Simulation summary

bromine-modified amorphous HfO2 in which 6.7 out of 6.7 OH per nm² have been substituted by Br (1.20 nm² supercell) was studied in r2SCAN+rVV10 (remark: a rebuilt layer, which a real surface needn't reach; one patch of a glass that a learned potential made), where its mean Bader charge before modification of surface Hf bonded to 1 Br of the added atoms equals 2.68 e, its mean net atomic charge (Bader) after modification, surface Hf with 1 added Br neighbours equals 2.63 e, its pre-modification average Hf–O back-bond distance (bonds that remain unbroken) at surface Hf sites that bind 1 added Br equals 2.104 Å and its average backbond length to O after the modification for surface Hf bound to 1 of the added Br (intact backbonds only) equals 2.118 Å.

Within r2SCAN+rVV10, a rearranged form of amorphous SiO2 with F, after adsorbing 5.5 HF per nm² (1.45 nm² cell) (remark: a rebuilt layer, which a real surface needn't reach; one patch of a glass that a learned potential made) is found to have a pre-modification mean Bader charge, lifted surface O bonded to 2 added H of -1.68 e and a post-modification mean Bader charge, lifted surface O bonded to 2 added H of -1.19 e.

initially bare Ru(10-10), after adsorbing 17.4 O per nm² (0.92 nm² cell) was studied in r2SCAN+rVV10 (remark: a rebuilt layer, which a real surface needn't reach; r2SCAN+rVV10's magnetism here may be an artefact), where its mean Bader charge before modification of surface Ru bonded to 1 O of the added atoms equals 0.01 e, its mean net atomic charge (Bader) after modification, surface Ru with 1 added O neighbours equals 0.25 e, its pre-modification average Ru–Ru back-bond distance (bonds that remain unbroken) at surface Ru sites that bind 1 added O equals 2.653 Å and its average backbond length to Ru after the modification for surface Ru bound to 1 of the added O (intact backbonds only) equals 2.669 Å.

Within r2SCAN+rVV10, Si(111)-H surface with 3.5 nm⁻² of additional adsorbed H on top of one H per top Si atom (1.15 nm² supercell) (remark: a rebuilt layer, which a real surface needn't reach) is found to have a pre-modification mean Bader charge, lifted surface Si bonded to 2 added H of -0.01 e, a post-modification mean Bader charge, lifted surface Si bonded to 2 added H of 1.41 e, a ⟨d_Si–Si⟩ of intact back bonds prior to surface modification (lifted surface Si bearing 2 added H) of 2.346 Å and a mean length after the modification step of the back bonds to silicon that remain intact, at a lifted surface silicon atom bonded to 2 of the added hydrogen atoms of 2.366 Å.

the (111) surface of cubic bixbyite In2O3, initially clean, following adsorption of 0.6 HF nm⁻² (1.78 nm² supercell) was studied in r2SCAN+rVV10, where its mean Bader charge before modification of surface In bonded to 1 F of the added atoms equals 1.90 e, its mean net atomic charge (Bader) after modification, surface In with 1 added F neighbours equals 1.99 e, its pre-modification average In–O back-bond distance (bonds that remain unbroken) at surface In sites that bind 1 added F equals 2.152 Å and its average backbond length to O after the modification for surface In bound to 1 of the added F (intact backbonds only) equals 2.195 Å.

initially bare NiAl(110), after adsorbing 4.3 O per nm² (0.92 nm² cell) was studied in r2SCAN+rVV10, where its mean Bader charge before modification of surface Al bonded to 2 O of the added atoms equals 1.51 e, its mean net atomic charge (Bader) after modification, surface Al with 2 added O neighbours equals 2.15 e, its pre-modification average Al–Ni back-bond distance (bonds that remain unbroken) at surface Al sites that bind 2 added O equals 2.508 Å and its average backbond length to Ni after the modification for surface Al bound to 2 of the added O (intact backbonds only) equals 2.659 Å.

the reconstructed fluorinated monoclinic ZrO2(-111) surface bearing F, after replacement of 2.3 O atoms per nm² with 2 F each (1.33 nm² supercell) was studied in r2SCAN+rVV10 (remark: a rebuilt layer, which a real surface needn't reach), where its mean Bader charge before modification of surface Zr bonded to 1 F of the added atoms equals 2.73 e, its mean net atomic charge (Bader) after modification, surface Zr with 1 added F neighbours equals 2.74 e, its bond distance before modification, averaged over the intact back bonds to the F and O neighbors of surface Zr that goes on to bind 1 added F equals 2.179 Å and its modified-surface average length of uncleaved back bonds to fluorine and oxygen, for surface zirconium bound to 1 of the introduced fluorine atoms equals 2.221 Å.

Within r2SCAN+rVV10, hydroxylated wz-ZnO(0001) with a bridging OH density of 5.6 nm⁻², after 3.7 nm⁻² of the OH were replaced by F (1.08 nm² supercell) (remark: the polar slab has an unscreened field) is found to have a mean Bader charge before modification of surface Zn bonded to 1 F of the added atoms of 1.31 e, a mean net atomic charge (Bader) after modification, surface Zn with 1 added F neighbours of 1.33 e, a pre-modification average Zn–O back-bond distance (bonds that remain unbroken) at surface Zn sites that bind 1 added F of 2.005 Å and an average backbond length to O after the modification for surface Zn bound to 1 of the added F (intact backbonds only) of 1.996 Å.

Within r2SCAN+rVV10, single-layer MoS2 after substitution of 2 O for each of 2.9 S atoms per nm² (1.40 nm² supercell) (remark: a rebuilt layer, which a real surface needn't reach; this coverage is unstable against its neighbours, or a lower structure was missed) is found to have a mean Bader charge before modification of surface Mo bonded to 1 O of the added atoms of 1.33 e, a mean net atomic charge (Bader) after modification, surface Mo with 1 added O neighbours of 1.46 e, a pre-modification average Mo–S back-bond distance (bonds that remain unbroken) at surface Mo sites that bind 1 added O of 2.403 Å and an average backbond length to S after the modification for surface Mo bound to 1 of the added O (intact backbonds only) of 2.405 Å.

hydroxylated rutile SnO2(110), with 4.7 terminal OH and 4.7 bridging OH per nm², after adsorbing 0.8 HF per nm² (1.29 nm² supercell) was studied in r2SCAN+rVV10 (remark: sensitive to the slab's thickness), where its mean Bader charge before modification of surface O bonded to 1 H of the added atoms equals -1.24 e and its mean net atomic charge (Bader) after modification, surface O with 1 added H neighbours equals -1.20 e.

Within r2SCAN+rVV10, Cl-covered Cu(110) at a coverage of 2.8 Cl atoms/nm², starting from the clean surface (0.72 nm² supercell) is found to have a mean Bader charge before modification of surface Cu bonded to 1 Cl of the added atoms of 0.00 e, a mean net atomic charge (Bader) after modification, surface Cu with 1 added Cl neighbours of 0.22 e, a pre-modification average Cu–Cu back-bond distance (bonds that remain unbroken) at surface Cu sites that bind 1 added Cl of 2.474 Å and an average backbond length to Cu after the modification for surface Cu bound to 1 of the added Cl (intact backbonds only) of 2.516 Å.

Within r2SCAN+rVV10, (111)-oriented bixbyite Y2O3 hydroxylated to 3.1 bridging OH per nm² and then covered with 0.5 adsorbed HF per nm² (1.94 nm² supercell) is found to have a mean Bader charge before modification of surface Y bonded to 1 F of the added atoms of 2.21 e, a mean net atomic charge (Bader) after modification, surface Y with 1 added F neighbours of 2.25 e, a pre-modification average Y–O back-bond distance (bonds that remain unbroken) at surface Y sites that bind 1 added F of 2.345 Å and an average backbond length to O after the modification for surface Y bound to 1 of the added F (intact backbonds only) of 2.424 Å.

Br-covered Al(110) at a coverage of 8.9 Br atoms/nm², starting from the clean surface (0.90 nm² supercell) was studied in r2SCAN+rVV10 (remark: a rebuilt layer, which a real surface needn't reach), where its pre-modification mean Bader charge, lifted surface Al bonded to 4 added Br equals -0.07 e and its post-modification mean Bader charge, lifted surface Al bonded to 4 added Br equals 2.37 e.

Within r2SCAN+rVV10, the initially bare MgO(100) surface at HF coverage of 17.0 nm⁻² (1.41 nm² supercell) (remark: a rebuilt layer, which a real surface needn't reach) is found to have a pre-modification mean Bader charge, lifted surface Mg bonded to 3 added F of 1.74 e, a post-modification mean Bader charge, lifted surface Mg bonded to 3 added F of 1.79 e, an average length on the unmodified surface of the back bonds to O that stay intact, for surface Mg later lifted and bonded to 3 added F of 2.098 Å and a final mean length of the Mg–O back bonds that survive modification, for surface Mg lifted and bonded to 3 added F of 2.042 Å.

Br-covered Pt(111) at a coverage of 7.5 Br atoms/nm², starting from the clean surface (0.80 nm² supercell) was studied in r2SCAN+rVV10 (remark: a rebuilt layer, which a real surface needn't reach; r2SCAN+rVV10's magnetism here may be an artefact), where its pre-modification mean Bader charge, lifted surface Pt bonded to 4 added Br equals -0.06 e and its post-modification mean Bader charge, lifted surface Pt bonded to 4 added Br equals 0.40 e.

Within r2SCAN+rVV10, O-substituted TiN(100) (8.4 N per nm² replaced, starting from the bare surface) (0.71 nm² supercell) is found to have a mean Bader charge before modification of surface Ti bonded to 3 O of the added atoms of 1.84 e, a mean net atomic charge (Bader) after modification, surface Ti with 3 added O neighbours of 1.69 e, a pre-modification average Ti–N back-bond distance (bonds that remain unbroken) at surface Ti sites that bind 3 added O of 2.054 Å and an average backbond length to N after the modification for surface Ti bound to 3 of the added O (intact backbonds only) of 2.006 Å.